tetragonal Cl3 K1 Mg1 (P4/mbm)
functional: GW (G0W0 from r2SCAN)
calculated smallest direct band-gap energy Eg,dir: 8.37 eV
renormalisation factor Z at the valence-band maximum: 0.82
spectral weight of the quasiparticle peak at the CBM: 0.86

tetragonal Al2 Ga1 Ta1 (I4/mmm)
functional: r²SCAN
average interband contribution to Im(ε) in the 800–2500 nm range: 11